| Crystal | Symmetry | Case | experiment | Method | Remark | Theoretical energy band gap [eV] |
|---|---|---|---|---|---|---|
| hexagonal Pd2Ge | P-62m | -3% biaxial strain in the (0001) plane, other dimensions held | - | LAK | - | 0.00 |
| CaGaP (calcium gallium phosphide) | P4/nmm | - | - | r2SCAN meta-GGA | - | 0.00 |
| HgRhNiIn | F-43m | - | - | r2SCAN meta-GGA | - | 0.00 |
| Ba$_{2}$RuRhSn$_{2}$ intermetallic | P$\bar{4}$m2 | - | - | AM05+SOC | - | 0.00 |
| RbAgPo | P4/nmm | - | - | HSE06 hybrid DFT | - | 0.81 |
| SnCu$_{2}$MgTe$_{3}$Se | Cm | - | - | WC | doubtful: the gap is so narrow that the bands may be crossed or inverted | 0.04 |
| Ga$_{3}$B$_{2}$NP$_{4}$ | R3m | - | - | optB86b-vdW | - | 0.00 |
| 312 MAX phase Ti$_{3}$C$_{2}$Ge | - | under biaxial strain of +0.8% in the (0001) plane | unstrained Ti3C2Ge (MAX phase, P63/mmc): band gap = 0 eV (a metal, no gap) | GGA-PBEsol | - | 0.00 |
| LaCu$_{2}$Ga$_{3}$ intermetallic | P6/mmm | under biaxial strain of +1.6% in the (10$\bar{1}$0) plane | - | HISS | - | 0.00 |
| Al$_{4}$InAs$_{2}$Sb$_{3}$ | Cm | -1% uniaxial deformation along [010] | - | HSE06 hybrid DFT | - | 1.43 |
| MgHfNi$_{2}$ intermetallic | Fm$\bar{3}$m | - | - | optB88-vdW | - | 0.00 |
| Al3B2As5 | Imm2 | - | - | PBE0 | - | 2.05 |
| Zn$_{8}$SO$_{7}$ | P3m1 | - | - | HSE06 hybrid DFT | - | 2.24 |
| 27R-carborundum | - | under biaxial strain of +1.6% in the (0001) plane, other dimensions fixed | unstrained SiC (6H, P63mc): band gap = 3.0 eV (300 K) | HSE06 hybrid DFT | - | 2.84 |
| BeZn$_{5}$Se$_{6}$ (beryllium zinc selenide) | P3m1 | - | - | PBE0 | - | 3.39 |
| ScMnFe$_{4}$ intermetallic | F$\bar{4}$3m | - | - | HSE12s | - | 0.00 |
| Cd$_{2}$SeTe | P$\bar{4}$m2 | - | - | r2SCAN meta-GGA | - | 0.91 |
| PdF2-type magnesium difluoride | - | under 2 GPa | MgF2 (P42/mnm) at ambient pressure: optical gap = 11.8 eV (single crystal, approximate one-photon absorption edge) | DD-r2SCANH | - | 13.41 |
| In2TeSe | Cm | +3% uniaxial strain along [010] | - | HISS+SOC | - | 1.04 |
| Cd2OTe | I-42d | +3% biaxial strain in the (001) plane | - | optB88-vdW | - | 0.00 |
| NaLaRuH$_{6}$ (sodium lanthanum ruthenium hydride) | F$\bar{4}$3m | +6.75% shear deformation between [001] and [110] | - | HSE06 hybrid DFT | - | 3.67 |
| Sn$_{3}$Zn$_{4}$GeN$_{8}$ | P1 | under 15 GPa | - | HSE06 hybrid DFT | - | 2.08 |
| KAuH$_{2}$ (potassium gold hydride) | Immm | - | - | M06 | - | 2.36 |
| TlScLi$_{2}$S$_{2}$Se$_{2}$ | P1 | -2.25% strain along the [010] axis, no transverse cell relaxation | - | v2-sregTM | - | 1.84 |